Simulation summary

Calculations on CoNa2O3 [Cmcm] with DFT (r2SCAN) yield an energy of formation of -1.42 eV per atom.
Calculations on Ac6CoIn2 [Immm] with DFT (r2SCAN) yield a density of 8.13 g/cm³, an energy above competing phases of 50 meV/atom, a cohesive energy of 3.65 eV/atom and a states at Fermi level of 0.86 per eV per atom.
With DFT (r2SCAN), we obtain for Pd3TlPbS2 [R-3m] a net moment of 0.00 μB per atom.
Calculations on IrNdP [I41md] with the free ion's multiplets yield a free f ion's effective moment at 300 K of 3.7 μB.
Calculations on InI [Cmcm] with G0W0 with spin-orbit coupling yield a theoretical band gap of 1.87 eV.
With DFT (r2SCAN), we obtain for TiCo2Pt [P4/mmm] a theoretical band gap of 0.00 eV.
With DFT (r2SCAN), we obtain for As3Ca2Mn2Pd [P63/mmc] a largest atomic moment of 4.01 μB, a magnetisation of 0.00 T, a size of the spin polarisation at Fermi level of 0.0 % and a lead of parallel spins over the best other order of -284.7 meV per magnetic atom.
Calculations on Ba2C6FeN6 [P-3] (compare: mixture) with PBE against the same mixture yield an energy in PBE above the mixture of its competing phases of 75 meV per atom.
Calculations on Br3CsSn [P4/mbm] with r²SCAN+rVV10 yield an energy of formation of -1.35 eV per atom.
Calculations on Cs3NbO2(O2)2 [C2] with DFT (r2SCAN) yield a net moment of 0.00 μB per atom.
With DFT (r2SCAN), we obtain for Be6C2N [I4/mmm] a volume of 6.7 Å³ per atom.
Calculations on Cl6MgRa2 [P21/c] with r²SCAN+rVV10 yield a net moment of 0.00 μB per atom.
Calculations on IrTeBr [P3m1] with r²SCAN+rVV10 yield a volume of 25.6 Å³ per atom.
With DFT-PBE, we obtain for Al2Li13Si2 [R-3m] a net moment of 0.00 μB per atom.
Calculations on Os4W [Cmcm] with DFT (r2SCAN) yield a bulk modulus of 402 GPa.
Calculations on Cs2EuSiTe4 [I-42m] with DFT-PBE yield an energy of formation of -0.88 eV per atom.
With hybrid DFT (HSE06), we obtain for B2MnO4 [C2/c] a band gap by HSE06 of 5.88 eV.
With r²SCAN+rVV10, we obtain for HgK2Po4Sn [I-42m] a bulk modulus of 20 GPa.
With DFT (r2SCAN), we obtain for CaCuSbF [P4/nmm] a net moment of 0.00 μB per atom.
Calculations on BaCr2IO3 [P21/m] with r²SCAN+rVV10 yield an energy of formation of -2.21 eV per atom.
With hybrid DFT (HSE06), we obtain for Cs2PtTe [P-3m1] a theoretical band gap of 0.97 eV.
Calculations on B2BiF3O3 [P1] with hybrid DFT (HSE06) yield a theoretical band gap of 6.21 eV.
With DFT (r2SCAN), we obtain for Cr2Te4Tl [Fd-3m] an energy of formation of -0.38 eV per atom.
Calculations on CuF6Sn [P-1] with optB86b-vdW (remark: the magnetic order is undecided) yield a net moment of 0.12 μB per atom.